1. tetragonal Sn3Ge5S2Se4Te2 [I4mm]: HSE06 hybrid DFT (remark: doubtful: it includes the strain energy of another functional's geometry) energy of mixing ΔE_mix (reference states: Sn4SSe2Te and Ge4SSe2Te, both in space group P4mm) -12.88 meV/atom